Computed values

SrInAl (Ima2) was studied in DFT (r2SCAN), where its electrons per atom (filled shells, In 5s) equals 1.2, its band centre from the Fermi level (filled shells, In 5s) equals -6.08 eV, its electrons per atom (filled shells, In 5p) equals 2.5, its band centre from the Fermi level (filled shells, In 5p) equals -2.55 eV, its electrons per atom (filled shells, Al 3p) equals 2.5 and its band centre from the Fermi level (filled shells, Al 3p) equals -2.55 eV.
Bi2U (P4/nmm) was studied in r2SCAN+rVV10, where its mean Bader charge (U) equals 1.42 e and its mean Bader charge (Bi) equals -0.71 e.
Within r2SCAN+U, V4Ba12O19 (C2/m) is found to have a site moments (V) of 0.90 μB.
Li2UI6 (P-31c) was studied in r2SCAN+rVV10, where its density equals 5.18 g/cm³.